First-principles data

elemental silicon, interstitial Nb atom (Nb$_{i}$), total magnetic moment 2 μB for q = +1 and 1 μB for q = 0
functional: DD-r2SCAN
remark: such values missed their lab check
vertical emission energy if radiative (electron capture at charge +1): 0.51 eV
vertical photoionization energy (electron release from charge 0): 0.67 eV
vertical emission energy if radiative (hole capture at charge 0): 0.48 eV
vertical photoionization energy (hole release from charge +1): 0.63 eV

monoclinic hafnium dioxide (P2$_1$/c), interstitial Cu atom (Cu$_{i}$), total magnetic moment 1 μB for q = 0 and 0 μB for q = -1
functional: DD-r2SCAN
remark: one charge is never the lowest (negative U); such values missed their lab check
vertical emission energy if radiative (electron capture at charge 0): 0.34 eV
vertical photoionization energy (electron release from charge -1): 2.36 eV

beta-trisilicon tetranitride (P6$_3$/m), Si-site Os (OsSi), total magnetic moment 2 μB for q = +2 and 1 μB for q = +1
functional: HISS
remark: the spin is unsure; such values missed their lab check
vertical emission energy if radiative (electron capture at charge +2): 5.60 eV
vertical photoionization energy (hole release from charge +2): 1.02 eV

alpha-aluminium oxide, Al-site Os (OsAl), total magnetic moment 2 μB for q = +3 and 3 μB for q = +2
functional: r2SCAN
remark: one charge would lose its carrier to a band; such energies were too low in their lab check
vertical emission energy if radiative (electron capture at charge +3): 6.54 eV
vertical photoionization energy (hole release from charge +3): 0.61 eV